First-principles data

PtAu3In2 in C2/m by r²SCAN -> density of states N(E) averaged over approximately E_F ± 0.4 eV 0.304 states/eV per atom
Ca3Mg7Zn2 in C2/m, neutral Mg vacancy (6-fold site), 36-atom cell by r²SCAN -> density of states N(E) averaged over approximately E_F ± 0.4 eV 0.564 states/eV per atom
Mg3Pt12Ag in P4/mmm, Zn substituting for Mg (site 1 of 2), 1 in 6 by HSE12s -> density of states N(E) averaged over approximately E_F ± 0.4 eV 0.608 states/eV per atom
CaLaPdCu in F-43m by HSE -> density of states N(E) averaged over approximately E_F ± 0.4 eV 0.528 states/eV per atom